Computed values

We ran r2SCAN, harmonic on tetragonal Li4YGe2 [P42/mnm] and found that its highest phonon at Γ without the LO shift by r2SCAN is 456 cm⁻¹, its lowest optical phonon at Γ (negative if imaginary) by r2SCAN is 70 cm⁻¹, its top of the phonon spectrum by r2SCAN is 468 cm⁻¹ and its lowest phonon among the waves that double the cell (negative if imaginary) by r2SCAN is 18 cm⁻¹.
When hexagonal dinickel germanide [P63/mmc] is calculated with r2SCAN, harmonic, the highest phonon at Γ without the LO shift by r2SCAN is 297 cm⁻¹, the most imaginary phonon (negative, or 0 if there is none) by r2SCAN is -39 cm⁻¹, the lowest optical phonon at Γ (negative if imaginary) by r2SCAN is 98 cm⁻¹, the top of the phonon spectrum by r2SCAN is 312 cm⁻¹ and the lowest phonon among the waves that double the cell (negative if imaginary) by r2SCAN is -39 cm⁻¹.
When orthorhombic V3Sn [Cmcm] is calculated with r2SCAN, harmonic, the highest phonon at Γ without the LO shift by r2SCAN is 279 cm⁻¹, the most imaginary phonon (negative, or 0 if there is none) by r2SCAN is -246 cm⁻¹, the lowest optical phonon at Γ (negative if imaginary) by r2SCAN is -103 cm⁻¹, the top of the phonon spectrum by r2SCAN is 284 cm⁻¹ and the lowest phonon among the waves that double the cell (negative if imaginary) by r2SCAN is -246 cm⁻¹.
We ran r2SCAN, harmonic on ZrFe4P2 [P42/mnm] and found that its highest phonon at Γ without the LO shift by r2SCAN is 412 cm⁻¹, its most imaginary phonon (negative, or 0 if there is none) by r2SCAN is -57 cm⁻¹, its lowest optical phonon at Γ (negative if imaginary) by r2SCAN is 74 cm⁻¹, its top of the phonon spectrum by r2SCAN is 432 cm⁻¹ and its lowest phonon among the waves that double the cell (negative if imaginary) by r2SCAN is 49 cm⁻¹.
When dolerophanite (copper(II) oxysulfate) is calculated with harmonic phonons (r2SCAN, with PBEsol+U's Born charges), the highest phonon at Γ without the LO shift by r2SCAN is 1184 cm⁻¹, the lowest optical phonon at Γ (negative if imaginary) by r2SCAN is 82 cm⁻¹, the top of the phonon spectrum by r2SCAN is 1257 cm⁻¹ and the lowest phonon among the waves that double the cell (negative if imaginary) by r2SCAN is -8 cm⁻¹.
When tetragonal Zr2Au [I4/mmm] is calculated with r2SCAN, harmonic, the highest phonon at Γ without the LO shift by r2SCAN is 215 cm⁻¹, the most imaginary phonon (negative, or 0 if there is none) by r2SCAN is -21 cm⁻¹, the lowest optical phonon at Γ (negative if imaginary) by r2SCAN is 86 cm⁻¹, the top of the phonon spectrum by r2SCAN is 219 cm⁻¹ and the lowest phonon among the waves that double the cell (negative if imaginary) by r2SCAN is -21 cm⁻¹.
When Au3Cd5 [I4/mcm] is calculated with r2SCAN, harmonic, the highest phonon at Γ without the LO shift by r2SCAN is 216 cm⁻¹, the most imaginary phonon (negative, or 0 if there is none) by r2SCAN is -7 cm⁻¹, the lowest optical phonon at Γ (negative if imaginary) by r2SCAN is 25 cm⁻¹, the top of the phonon spectrum by r2SCAN is 216 cm⁻¹ and the lowest phonon among the waves that double the cell (negative if imaginary) by r2SCAN is -7 cm⁻¹.
When tetragonal Ag3SbO4 [P4122] is calculated with r2SCAN, harmonic, the highest phonon at Γ without the LO shift by r2SCAN is 632 cm⁻¹, the most imaginary phonon (negative, or 0 if there is none) by r2SCAN is -23 cm⁻¹, the lowest optical phonon at Γ (negative if imaginary) by r2SCAN is -23 cm⁻¹, the top of the phonon spectrum by r2SCAN is 635 cm⁻¹ and the lowest phonon among the waves that double the cell (negative if imaginary) by r2SCAN is -18 cm⁻¹.